cinnabar-type mercury(II) selenide, Pt incorporated on the Hg sublattice, 1 in every 12 substituted | r2SCAN (remark: doubtful: it includes the strain energy of another functional's geometry) | substitution energy E_sub: 0.89 eV
Ru₂Al₃ in I4/mmm, Pt incorporated on the Ru sublattice, 1 in every 10 substituted | BLYP (remark: doubtful: it includes the strain energy of another functional's geometry) | substitution energy E_sub: -0.67 eV
Au₆Ag₂Zn₃ in C2/m, Mg incorporated on the Ag sublattice, 1 in every 6 substituted | r2SCAN+SOC (remark: doubtful: it includes the strain energy of another functional's geometry) | substitution energy E_sub: -1.13 eV
Hf₃Zn₃N in Fd-3m, B incorporated on the N sublattice, 1 in every 4 substituted | HSE06 | substitution energy E_sub: 2.48 eV
Ba2Bi2Se5 in P-3m1, Te substituting for Se (next to 3 Bi), 1 in 20 | HSE06+D3(BJ) | substitution energy E_sub: 0.16 eV
Sr4HgPb2 in R-3m, In substituting for Pb, 1 in 8 | PBEsol (remark: doubtful) | substitution energy E_sub: 0.87 eV
ordered Mg₀.₂₅Cd₀.₇₅Po in I-42m, In incorporated on the Mg sublattice, 1 in every 4 substituted | PBEsol (remark: doubtful: it includes the strain energy of another functional's geometry) | substitution energy E_sub: 0.94 eV
BaCaMg in I4mm, Zn substituting for Mg, 1 in 9 | BEEF-vdW (remark: doubtful: it includes the strain energy of another functional's geometry) | substitution energy E_sub: -0.34 eV